| compound | symmetry | case | functional | remark | result | lab value |
|---|---|---|---|---|---|---|
| monoclinic Pb6SeTe5 | P2/m, monoclinic | strained +3% in shear between [100] and [001] | GFN1-xTB (tight binding) | - | energy relative to the unstrained cell 9.694 meV/atom; shear stress 3.556 GPa | - |
| MgHgSe2 | P3m1 | - | WC | - | lowest optical phonon at the zone centre (negative if imaginary) 35.70 cm⁻¹ | - |
| hexagonal AlZr | P-6m2, hexagonal | - | PBE | doubtful | mean Fermi velocity 3.395 10⁵ m/s | - |
| orthorhombic MnCoNi2 | Pmmm, orthorhombic | - | PET-OMat-S (machine-learned potential) | - | bulk modulus 156 GPa | - |
| CoCuGa3 | P3m1 | - | PBE | - | volume 14.6 Å³ per atom | - |
| CdHg2ZnTe4 | Pmm2 | +2.4% uniaxial strain along [001], other dimensions held | r²SCAN | - | energy relative to the unstrained cell 3.061 meV/atom; uniaxial stress, positive in tension 1.275 GPa | - |
| MoCrBi4 | C2 | +1% uniaxial strain along [001] | PBEsol | - | volume 25.4 Å³ per atom | - |
| GeSiO4 | Cmmm | -2.4% uniaxial strain along [100] | GW (G₀W₀@PBE) | - | calculated band gap 5.22 eV | - |
| tetragonal NaYPb2O6 | P4/mmm, tetragonal | pressure: 4 GPa | optB88-vdW | - | calculated band gap 0.00 eV | - |
| hexagonal Pt6TiSi2 | P-6, hexagonal | pressure: 9 GPa | PBEsol | - | volume 14.2 Å³ per atom | - |
| monoclinic In5GaSbAs5 | Cm, monoclinic | - | MACE-MPA-0 (machine-learned potential) | - | shear modulus (Hill average) 21.98 GPa; Young's modulus (Hill average) 57.50 GPa; Poisson's ratio (Hill average) 0.308; Vickers hardness (empirical estimate) 3.319 GPa; longitudinal speed of sound in a polycrystal 3.868 km/s; transverse speed of sound in a polycrystal 2.037 km/s | - |
| hexagonal elemental ruthenium | P63/mmc, hexagonal | - | GFN1-xTB (tight binding) | - | lowest optical phonon at the zone centre (negative if imaginary) 85.71 cm⁻¹ | - |
| PtSSe | - | 2D sheet, biaxial strain ε_∥ = +1.2% | GFN1-xTB (tight binding) | - | calculated band gap 1.20 eV | - |
| rhombohedral ordered Sn0.75Si0.25O2 | R-3, rhombohedral | uniaxial strain ε = +1% along [11-20] | PBE | - | mean electron effective mass 0.15 electron masses | - |
| tetragonal La2YAlO6 | P4/mmm, tetragonal | - | r²SCAN | - | calculated smallest direct gap 2.275 eV | - |
| hexagonal boron nitride | P-6m2, hexagonal | +2% (0001) biaxial strain, out-of-plane dimension fixed | LDA | doubtful: the k-points may have missed a band edge, or a crossing of bands | mean electron effective mass 0.80 electron masses | - |
| tetragonal PbSi4C5 | I-4, tetragonal | - | GFN1-xTB (tight binding) | - | elastic constant C13 131.1 GPa; elastic constant C33 295.1 GPa; elastic constant C44 154.1 GPa; Poisson's ratio (Hill average) 0.236; longitudinal speed of sound in a polycrystal 8.132 km/s; transverse speed of sound in a polycrystal 4.778 km/s | - |
| Si6GeC5 | P31m | -1.5% uniaxial strain along [11-20] | LAK | - | mean electron effective mass 0.33 electron masses | - |
| monoclinic NiHfNb2O8 | P2, monoclinic | - | r²SCAN | - | net magnetic moment 0.17 μB per atom | - |
| trigonal ordered Hg0.25Zn0.75Se0.5Te0.5 | P3m1, trigonal | (0001) plane strained biaxially by +3% | PBEsol+D3(BJ) | - | energy relative to the unstrained cell 12.22 meV/atom; mean in-plane stress, positive in tension 2.331 GPa | - |
| monoclinic PbCd3S2Se2 | Cm, monoclinic | (100) plane strained biaxially by -2% | PBEsol | - | lattice constant a 15.41 Å; lattice constant b 4.167 Å; lattice constant c 7.311 Å; density 5.748 g/cm³; mean distance to the nearest neighbour 2.594 Å; shortest distance from Se to its first shell of neighbours 2.597 Å | - |
| HfTiTe4 | P-4m2 | - | PBEsol | - | formation energy -0.41 eV per atom | - |
| ordered Zr0.5Ti0.5Te2 | - | 2D sheet, biaxial strain ε_∥ = -1.2% | r2SCAN+D3(BJ)-ATM | - | work function 4.93 eV | - |
| galena (lead sulphide) | Fm-3m, cubic | - | r²SCAN | - | formation energy -0.70 eV per atom | formation enthalpy -98 kJ/mol (rock-salt) |